Task: estimate the LAK on r2SCAN geometries result for a Zn atom (bonded to 4 O at 1.93 to 2.04 Å) in non-crystalline InGaZnO4 formed by cooling at 270 kelvin per picosecond (quenched structure 1, no defects) (remark: such values missed their lab check; a learned potential made the glass).
Answer: ⁶⁷Zn quadrupole coupling C_Q (eQV_zz/h) -23.2 MHz

Q: What does DFT (r2SCAN) give for a Zn atom (bonded to 4 O; 2.91 Å from the defect) at an O vacancy holding one H (charge +1; as H on metal; the missing O was bonded to 1 In and 3 Zn; nearest metals Zn at 1.9 Å, In at 1.9 Å, Zn at 2.1 Å, Zn at 2.6 Å and Zn at 3.3 Å) in amorphous In-Zn oxide (In:Zn = 1:1) (remark: such values missed their lab check; a learned potential made the glass)?
A: The ⁶⁷Zn quadrupole coupling C_Q (eQV_zz/h) is 27.2 MHz and the asymmetry parameter of the nuclear quadrupole interaction is 0.45.